DFT results

Cs2Na2HfSe3S in P1 by r²SCAN => hole eff. mass (directional harmonic avg.) 2.105 mₑ
InYTe2 in R3m by r²SCAN (remark: doubtful: the gap is so narrow that the bands may be inverted) => hole eff. mass (directional harmonic avg.) 0.192 mₑ